1. AgAl3 [C2/m], neutral missing Al atom (next to 4 Ag and 8 Al), supercell of 36 atoms, under silver-rich conditions: MACE-MPA-0 (machine-learned potential) formation enthalpy 0.2 eV